crystal; system; theory; Voronoi atomic spin population ρ [electrons]
alpha-alumina; substitutional manganese impurity at the aluminum site, charge +1, spin 3/2, about C3 symmetry, nucleus: Al with 6 O at 1.85 to 1.97 Å, 3.49 Å from the atom with the most spin, mean of 3 alike; PBEsol on HSE06 geometries; 0.002